Calculated properties

Crystal	Symmetry	System	Method	Remark	Result
MgCrPd6	Pmmm	substitutional copper on the chromium site, on 1 of 4 sublattice sites	r2SCAN meta-GGA	-	density of states within about 0.4 eV of the Fermi energy 0.906 states/eV per atom; degree of spin polarisation around E_F 7.83 %; total spin magnetic moment of the cell 3.223 Bohr magnetons; largest single-site spin moment (m_max) 3.497 Bohr magnetons
Ru4IrRh3Co6	Pm	-	DFT (PBEsol)	-	density of states within about 0.4 eV of the Fermi energy 1.232 states/eV per atom; degree of spin polarisation around E_F -22.48 %; largest single-site spin moment (m_max) 1.807 Bohr magnetons; enthalpy of mixing ΔH_mix from the R3m end members Ru2Rh2Co3 and Ru2Ir2Co3 -2.294 meV/atom
Ca2CdAsBi(010)	Cmc2_1	film 8.1 angstroms in thickness	HISS	-	conduction band minimum below the vacuum level 2.1 eV
La2GaTe	Cmcm	-	DFT (PBEsol)	-	density of states within about 0.2 eV of the Fermi energy 0.778 states/eV per atom; G_H 28.20 GPa; Young's modulus E in the Hill approximation 72.44 GPa; isotropic Poisson ratio (VRH) 0.284; polycrystalline longitudinal sound velocity 3.782 km s⁻¹; v_t (polycrystal) 2.076 km s⁻¹
C15 NbCr2	Fd-3m	Sn substituting for Cr, 1 in 16	LAK	-	density of states within about 0.4 eV of the Fermi energy 0.840 states/eV per atom
AgIn8	I4/mmm	-	PET-MAD-S 1.6 (machine-learned potential)	-	G_H 2.31 GPa; Young's modulus E in the Hill approximation 6.82 GPa; elastic stiffness coefficient c11 48.70 GPa; elastic stiffness coefficient c12 46.21 GPa; elastic stiffness coefficient c13 40.68 GPa; elastic stiffness coefficient c33 53.14 GPa
CsAcSSe	R3m	-	LAK	-	calculated smallest direct gap 3.306 eV
SrIr2CuGa4	R-3m	-	r2SCAN meta-GGA	-	E_form -0.4 eV atom⁻¹
YNiIn2(001)	Cmcm	film 3.6 angstroms in thickness	DFT-LDA	doubtful: it includes the strain energy of another functional's geometry	surface energy 1.5 J m-2
CdI2-type SiS2	P-3m1	substitutional lithium on the silicon site, on 1 of 9 sublattice sites	r2SCAN+D3(BJ)	-	length of lattice vector a 3.290 Å; c 5.611 Å; mean distance between the dopant and its 6 nearest neighbours 2.425 Å; per-atom volume change ΔV/V_0 -2.758 %
TaVW4	P4/mmm	neutral Ta-on-V antisite, 24-atom cell	HSE06 hybrid DFT	-	density of states within about 0.4 eV of the Fermi energy 0.400 states/eV per atom
Pt5AgZn6	Cmmm	neutral platinum vacancy (site 3 of 3), 36-atom simulation cell, with respect to the elemental phases	PET-MAD-S 1.6 (machine-learned potential)	-	E_f 1.4 eV